DFT results

Compound & Symmetry & Method & Result \\
\hline
Zr3CTe3 & P21/m & r²SCAN & partial DOS of Zr 4d states at EF per eV and Zr atom 0.44; partial DOS of C 2p states at EF per eV and C atom 0.039; partial DOS of Te 5s states at EF per eV and Te atom 0.003; partial DOS of Te 5p states at EF per eV and Te atom 0.15 \\
Ag1 Mg3 Sn2 & P4/mmm, #123 & r²SCAN & average QTAIM atomic volume of Mg 7.4 Å3; average QTAIM atomic volume of Ag 32.5 Å3; average QTAIM atomic volume of Sn 37.8 Å3 \\